ωB97M(2) with measured sublimation enthalpies run on reaction Mo(CH2CHCHCH2)3(g) + 3/2 (CH3)2NNH2(g) → Mo(s) + 3/2 CH3NCH2(g) + 21/4 C2H4(g) + 3/2 HCN(g) (remark: the same calculation in ωB97M-V missed its lab check) finished: enthalpy change of the reaction at 298 K = 1.67 eV
HSE06-D3(BJ)//r²SCAN+rVV10 run on NH₂-terminated α-cristobalite SiO₂(101) (4.9 NH₂/nm²), reaction NH2* + aniline → NHPh* + NH3, surface cell area 1.63 nm² (remark: r2SCAN+rVV10 missed its lab check on barriers; the slab has a lower form; the surface is metastable, as it has a lower form) finished: activation barrier from the adsorbed state = 1.58 eV, TS energy relative to separated reactants = 0.80 eV
ωB97M-V//PBE0-D3(BJ) run on the gas-phase reaction TeH(NiPr2) → TeH + NiPr2 (remark: not checked against measurements; spin-orbit coupling is treated only roughly) finished: enthalpy of bond dissociation at 298 K = 155.7 kJ/mol, ΔG_r at 298 K and 1 bar = 107 kJ/mol, ΔG_r at 500 K and 1 bar = 73 kJ/mol, ΔG_r at 700 K and 1 bar = 40 kJ/mol
r²SCAN with semicore states run on low-density amorphous InGaZnO₄ (5.24 g/cm³), In atom (bonded to 5 O at 2.01 to 2.23 Å), pristine, quenched model 3 (remark: such values missed their lab check, which had only other elements; a learned potential made the glass) finished: quadrupole coupling constant C_Q of ¹¹⁵In = -373 MHz
HSE06 on r²SCAN+rVV10 geometries run on a free-standing (100) film of 5 cation layers cut from polar orthorhombic (Pca21) Hf0.5Zr0.5O2, polar axis c, Hf and Zr in alternate planes, bare (remark: not checked against measurements) finished: specific surface energy (mean of both faces) = 1.43 J m⁻², relative energy with the bulk monoclinic (P21/c) phase set to zero = 523.0 meV per cation, polymorph energy of the bulk from which the slab was cut, measured from the monoclinic (P21/c) bulk = 66.5 meV per cation, vacuum level (VL) offset of the +P face with respect to the −P face = -0.12 eV
r²SCAN run on wurtzite ZnO (P63mc), Na on Zn's site next to interstitial H, charge 0, Cs symmetry, local vibrational mode: the highest of 4, mainly a stretch of O-H finished: deuterium isotopic shift Δν in the harmonic approximation (D substituted for the defect H) = -973.4 1/cm, H/D wavenumber ratio in the harmonic approximation on deuteration of the defect = 1.374, harmonic isotopic shift on replacing ¹⁶O with ¹⁸O at a site 0.97 Å from the defect's H = -11.6 1/cm
r²SCAN-D4/SMD//B3LYP-D4 with 12 explicit outer waters run on aqueous-phase conversion of [Ru(C₂H₆O₇P₂)(H₂O)₄]⁺ to [Ru(C₂H₅O₇P₂)(H₂O)₄] with release of H⁺, ligand, in any protonation state: 1-hydroxyethane-1,1-diphosphonate (remark: the same calculation in ωB97M-V/SMD missed its lab check; the method's mean absolute error on like measurements is 2.6 log units) finished: negative base-10 logarithm of the acid dissociation constant at 25 °C = -1.1
CCSD(T)//PBE0-D3(BJ) run on gas-phase reaction VMe4 + H2O → VMe3(OH) + CH4 (remark: not checked against measurements; the barrier from the reactants' complex may be much higher) finished: enthalpy of activation at 298 K (one step, relative to separated reactants) = 23.2 kJ/mol